Formula & Symmetry & Case & Method & Result \\
\hline
Bi₂GaK₂Li & Ibam & - & HSE06 & calculated smallest direct gap 0.64 eV; calculated band gap including spin-orbit coupling 0.00 eV \\
IrSrZn₂ & Cmcm & - & r2SCAN & elastic constant C44 15.2 GPa; elastic constant C55 38.9 GPa; elastic constant C66 17.5 GPa \\
Co₃NiTi₆ & P2₁/m & - & r2SCAN & first-neighbor distance r(Ti–Co) 2.26 Å; first-neighbor distance r(Ti–Ni) 2.33 Å \\
Pd₂SbSn₈ & P1 & 119Sn Mössbauer spectrum & r2SCAN & average Mössbauer isomer shift (IS) referenced to CaSnO₃ or SnO₂ 2.45 mm/s \\